Calculated properties

When the band of the Hf-F stretch of F bonded to two Hf (mixed with the skeletal bend at Hf bonded to four F and three O; 2 modes per cell) on a-HfO2 surface at a coverage of 6.7 F atoms per nm² (simulation cell of 1.2 nm²) is calculated with rev-vdW-DF2 (remark: such values missed their lab check in r2SCAN+rVV10; one small patch, and a learned potential made the glass; less sure, as it couples to atoms that were held), the ω_harm (intensity-weighted mean) is 450 cm^-1. We ran DFT (PBEsol) on the band of the bend of SiH bonded to three Si (4 modes per cell) at the reacting site before the step SiH3* → SiH* + H2(g) (at two bonded surface atoms (Ge-SiH3 and Ge-H)) on otherwise H-passivated (110) surface of Si (simulation cell of 1.3 nm²) and found that its ω_harm (intensity-weighted mean) is 589 cm^-1. We ran r2SCAN+rVV10 on the band of the N-H stretch of NH2 bonded to Hf and Si (the lower in wavenumber of 2 such; one mode per cell) at the reacting site after the step N-H* + HfCl4 → N-HfCl3* + HCl on SiO2(101) (α-cristobalite, 4.9 NH2/nm²) (simulation cell of 1.6 nm²) (remark: such values missed their lab check in r2SCAN+rVV10; one of several forms of this termination; the product may have lower forms) and found that its harmonic wavenumber is 3381 cm^-1, its anharmonic frequency (Morse estimate) is 3215 cm^-1 and its ω_harm (D in place of H) is 2456 cm^-1. When a complex of a carbon-on-silicon substitution and a germanium-on-silicon substitution in β-Si3N4 (P6_3/m) (charge +1, C1 symmetry, local vibrational mode: the 2nd highest of 2) is calculated with HSE06 at r2SCAN's lattice, the harmonic wavenumber is 1258 cm^-1.